DFT results

- hydrolytic cleavage of the Si-C bond in aqueous SiF₃-CH₃ (a cluster representing a low-k OSG dielectric), 3 further explicit waters, in pure water, associative path: r2SCAN-D4/SMD//B3LYP-D4 (remark: this method missed its lab check; the change with temperature is unreliable) log10 of the Eyring rate per bond in s⁻¹ (80 °C, in pure water) -8.3, log10 of the Eyring rate per bond in s⁻¹ (160 °C, in pure water) -6.0
- a 4-layer stack of H-MoTe2 in AbA BcB CaC AcA stacking, sites lettered from the bottom, anions in capitals: HSE06-D3(BJ) on r2SCAN+rVV10 geometries (remark: not checked against measurements) electrostatic potential step (vacuum above minus below) -105.3 mV, out-of-plane 2D polarization (positive upward) -0.932 pC/m
- reaction Ru(tmm)(CO)3* + O* → Ru(CH2C(CH)CH2)(CO)3* + OH* on Ru(0001) precovered with 5.0 O per nm², 1.59 nm² cell, tmm: trimethylenemethane: optB88-vdW//rev-vdW-DF2 (remark: the same calculation in rev-vdW-DF2 missed its lab check on clean surfaces' barriers; the clean surface's cell may differ in width) energy of the transition state less that on the clean surface, both relative to the gas 1.27 eV
- Sb adatom on a free-standing 1T-SnS₂ monolayer containing a single top-layer S vacancy, where it lands from below: r2SCAN+rVV10 (remark: this method missed its lab check) height above the sheet's mid-plane -2.37 Å
- ZnInGaO4 (R3m), As on In's site, ordered model, neutral, averaged over directions: HSE06 (partly with r2SCAN force constants) + T-matrix and Boltzmann transport (remark: the same calculation in r2SCAN missed its lab check; the real, disordered material conducts heat much less well) lattice thermal conductivity at 300 K (1e17 defects/cm³) 25.4 W/(m K), lattice thermal conductivity at 300 K (1e18 defects/cm³) 25.3 W/(m K), lattice thermal conductivity at 300 K (1e19 defects/cm³) 24.7 W/(m K), lattice thermal conductivity at 300 K (1e20 defects/cm³) 21.3 W/(m K), lattice thermal conductivity at 300 K (1e21 defects/cm³) 13.3 W/(m K)
- SiO₂(101) (α-cristobalite, 4.9 NH₂/nm²), band of the antisymmetric Hf-Cl stretch of Cl bonded to Hf (one mode per cell) at the reacting site after the step N-H* + HfCl4 → N-HfCl3* + HCl, 1.6 nm² cell: PBEsol (remark: one of several forms of this termination; the product may have lower forms) mean length of the stretching bonds 2.405 Å
- a-Al₂O₃ (7.2 OH/nm²), reaction O-H* + RuCp2 → O-Ru(C5H5)* + CpH (RuCp2 = bis(cyclopentadienyl)ruthenium), 1.11 nm² cell: rev-vdW-DF2//r2SCAN+rVV10 (remark: r2SCAN+rVV10 missed its lab check on barriers; one patch of a glass that a learned potential made; the slab has a lower form) activation barrier (from the adsorbed state) 2.02 eV, transition-state energy (relative to the separated reactants) 1.24 eV
- CNH₂ adspecies on the Si termination of Mo₅Si₃(110): optB88-vdW//rev-vdW-DF2 (remark: the same calculation in rev-vdW-DF2 missed its lab check) formation energy (against CH4(g), NH3(g) and H2(g)) 0.85 eV
- C₂H₄* → 2 CH₂* on Si-terminated NbSi₂(10-12): optB88-vdW//rev-vdW-DF2 (remark: the same calculation in rev-vdW-DF2 missed its lab check) activation barrier from the adsorbed reactant 1.01 eV, energy of the transition state relative to the gas-phase reactant -0.10 eV
- Sc(CH3C(O)CHC(CH2)O)(acac)2 adsorbed on Al/Sc-terminated Al3Sc(111), acac: acetylacetonate: RPBE//rev-vdW-DF2 (remark: the same calculation in rev-vdW-DF2 missed its lab check) formation energy (against Sc(s), CH4(g), H2O(g) and H2(g)) 14.30 eV
- gas-phase dissociative ionization e⁻ + Rh(MeCp)(CO)2 → Rh(MeCp)(CO)⁺ + CO + 2 e⁻: PBE0-D3(BJ)//ωB97X-D3(BJ) (remark: not checked against measurements) thermochemical threshold energy at 0 K 9.00 eV
- Cu(100)-supported Au6 cluster, lowest form found, unreacted with the surface: PBEsol (remark: the same calculation in r2SCAN+rVV10 missed its lab check; a larger cell may hold a lower, longer shape) binding energy per atom against isolated adatoms (positive if bound) 0.15 eV, energy to detach one atom as an isolated adatom 0.11 eV, energy per atom relative to the bulk metal -0.07 eV, binding energy per atom against free atoms (positive if bound) 3.80 eV, energy to split into adsorbed clusters of 4 and 2 atoms 0.18 eV, energy to split into adsorbed clusters of 3 and 3 atoms 0.00 eV
- bare Rh(111), Cl atom (bonded to Al, and to Rh of the surface; one of 2 alike) of intact adsorbed AlCl3, coverage 1.01 per nm²: RPBE ΔSCF on r2SCAN+rVV10 geometries (remark: its lab check passed, but had no case like this; at best metastable, as a reacted form is lower) core-level Cl 2p3/2 binding energy (from the Fermi level, calibrated to one measured line) 198.54 eV
- an isolated pair of neutral Cl and Se atoms, lowest electronic state found, relative to the separate atoms: scalar-relativistic LDA (remark: not checked against measurements) interaction energy (0.2 Å apart) 10733.1 eV, interaction energy (0.25 Å apart) 6580.3 eV, interaction energy (0.3 Å apart) 4260.6 eV, interaction energy (0.35 Å apart) 2908.7 eV, interaction energy (0.4 Å apart) 2080.8 eV, interaction energy (0.45 Å apart) 1535.4 eV
- Hf–N bond cleavage in Hf(OH)₃-NHHf(OH)₃ (a cluster model of an oxidized hafnium nitride surface) by HF in aqueous solution, 3 further explicit waters, etchant at 1 mol/L, a path on which the metal first binds the new group: r2SCAN-D4/SMD//B3LYP-D4 (remark: this method missed its lab check; no saddle was found, so a constrained structure stands in for it; includes the metal's uptake of water; the metal may hold too few waters; forms with a further bridge, which can be much lower, were left out) Gibbs energy of the second transition state relative to the separated reactants (Hf-N breaks, 25 °C) -141.1 kJ/mol
- the gas-phase reaction Ta(OEt)5 → Ta(OEt)4 + OEt: PBE0-D3(BJ) (remark: not checked against measurements) bond dissociation enthalpy at 298 K 412.7 kJ/mol, reaction entropy at 298 K and 1 bar 222 J/(mol K)
- CH₃C(CH)NCCH₃ adspecies on the Si termination of CoSi₂(111): rev-vdW-DF2 shortest bond from adsorbate C to surface Si 1.93 Å, shortest bond from adsorbate C to surface Co 2.05 Å, shortest bond from adsorbate N to surface Si 1.84 Å, longest C-C bond length within the adsorbate 1.51 Å, longest C-N bond length within the adsorbate 1.47 Å
- Ir (Fm-3m), Mo migration by the vacancy mechanism, on Ir's site, paired with a vacancy of Ir: r²SCAN (remark: this method missed its lab check on differences between solutes; a lower, disordered structure isn't counted) activation energy of diffusion with equilibrium vacancies 4.61 eV, activation energy of diffusion at a fixed vacancy concentration 2.95 eV
- polar orthorhombic (Pca21) Hf0.5Zr0.5O2 with Gd on 12.5% of the cation sites and Ta on 12.5% of the cation sites, stress-free, one quasi-random Hf12Zr12Gd4Ta4O64 cell, single domain, axis 1 the long one and 3 along the polarization as counted from fluorite: LDA (remark: not checked against measurements) elastic constant C44 86 GPa, elastic constant C55 88 GPa, elastic constant C66 128 GPa
- a-HfO₂ (6.7 OH/nm²), reaction [C2H5S]* + HfCl4 → Cl* + [C2H5S]HfCl3 at a full inhibitor layer of ethanethiol (bound by EtSH + OH* → C2H5S* + H2O; 3.3 per nm²), less one molecule per cell,, 1.19 nm² cell, gas at 10 Pa: transition-state theory on HSE06-D3(BJ)//r2SCAN+rVV10 (remark: not checked against measurements; in the adsorbed product the ligand only bridges to the surface; one patch of a glass that a learned potential made; with estimated vibrations) Arrhenius activation energy of desorption of the gaseous product (250 °C) 1.85 eV, log10 of the rate constant of desorption of the gaseous product in s⁻¹ (250 °C) 2.2
- Janus MoSSe monolayer (S-Mo-Se, Se facing up) on a single MoSe₂ layer in AbA CbC registry, sites lettered from the bottom, anions in capitals, strained to a common lattice: rev-vdW-DF2 (remark: not checked against measurements) electrostatic potential step (vacuum above minus below) 607.6 mV, interlayer shear mode of rigid layers 15.2 cm-1, interlayer breathing mode of rigid layers 28.9 cm-1
- gallium zinc oxide (amorphous, 1 Ga per 5 Zn), Ga atom (neighbours O at 1.84, 1.85 and 1.89 Å; nearest metal Zn at 2.93 Å; 1.84 Å from the defect) with the most spin in its sphere at an O vacancy (charge +1; the missing O was bonded to 1 Ga and 2 Zn; nearest metals Ga at 1.8 Å, Zn at 2.0 Å, Zn at 2.7 Å, Zn at 2.8 Å and Zn at 2.8 Å): LAK on r2SCAN geometries (remark: not checked against measurements; a learned potential made the glass; the isotropic part lacks core polarization; this form is never the stable one in HSE06) isotropic ⁶⁹Ga hyperfine coupling 1892 MHz, principal ⁶⁹Ga hyperfine value (smallest in size) 1822 MHz, principal ⁶⁹Ga hyperfine value (middle in size) 1824 MHz, principal ⁶⁹Ga hyperfine value (largest in size) 2031 MHz
- bare TiN(100), ordered monolayer of the thiol C2H6S (R-SH → RS* + ½ H2, R = ethyl), 3.74 molecules per nm², 1 per cell: rev-vdW-DF2 (remark: this kind of calculation missed its lab check; such changes were mostly too negative) change in work function on coating 0.84 eV
- an isolated pair of neutral Rh and Cd atoms, lowest electronic state found, spin-unrestricted: scalar-relativistic r2SCAN net number of unpaired spins (0.35 Å apart) 3, net number of unpaired spins (0.4 Å apart) 5, net number of unpaired spins (0.45 Å apart) 5, net number of unpaired spins (0.5 Å apart) 5, net number of unpaired spins (0.6 Å apart) 1, net number of unpaired spins (0.7 Å apart) 1
- hydroxylated m-ZrO₂(-111) at a bridging OH coverage of 4.5 nm⁻², Si atom (bonded to N and 3 C; one of 2 alike) of intact adsorbed SiMe3(NHSiMe3), coverage 0.75 per nm²: r2SCAN+rVV10 (remark: a bond of the surface opens) bond length Si-N 1.79 Å, shortest bond length Si-C 1.87 Å, longest bond length Si-C 1.88 Å, height above the adsorbate-free surface's top heavy atom 2.2 Å
- the gas-phase dissociative electron attachment e⁻ + GaMe2(SMe) → GaMe(SMe) + CH3⁻: B2GP-PLYP-D3(BJ)//ωB97X-D3(BJ) (remark: not checked against measurements) thermochemical threshold energy at 0 K 3.17 eV
- gas-phase dissociation Hf(OMe)3⁻ → Hf(OMe)2⁻ + OCH3: ωB97M-V//ωB97X-D3(BJ) (remark: not checked against measurements) dissociation energy at 0 K 4.95 eV
- La- and Ta-codoped o-ZrO₂ (Pca2₁), La at 3.12% and Ta at 3.12% of the cation sublattice, stress-free, one quasi-random Zr30LaTaO64 cell: LDA (remark: not checked against measurements) Hill bulk modulus 218 GPa, Hill shear modulus 106 GPa
- bond-breaking step that turns adsorbed CH₃CH₂CH₂ into adsorbed CH₃CHCH₂ plus hydrogen adatom on Al/Rh-terminated RhAl(110): rev-vdW-DF2 (remark: this method missed its lab check) activation barrier from the adsorbed reactant 0.50 eV
- the gas-phase dissociative electron attachment e⁻ + NbF5(CO) → NbF4(CO)⁻ + F: ωB97M-V//ωB97X-D3(BJ) (remark: not checked against measurements) thermochemical threshold energy at 0 K 3.12 eV
- amorphous HfO2 between W(110) electrodes, W atom (bonded to 1 O at 2.29 Å, 10 W at 2.60 to 3.35 Å and 1 Hf at 2.73 Å; in the electrode's outer plane) in a stack: r2SCAN ΔSCF (remark: atoms' shifts narrowly missed their lab check; one small model of the interface; the stack has a lower, rebuilt form) core-level W 4f7/2 binding energy (from the Fermi level, calibrated to one measured line) 30.80 eV, core-level W 4f binding-energy shift (relative to the mean line inside the electrode) -0.28 eV
- LuOs2Si2 (I4/mmm), r2SCAN structure: LAK ballistic conductance per area (across the (001) plane) 0.683 ×10¹⁵ S/m², ballistic conductance per area (across the (100) plane) 0.601 ×10¹⁵ S/m², ballistic conductance per area (across the (110) plane) 0.568 ×10¹⁵ S/m², ballistic conductance per area (across the (101) plane) 0.625 ×10¹⁵ S/m², ballistic conductance per area (across the (111) plane) 0.577 ×10¹⁵ S/m²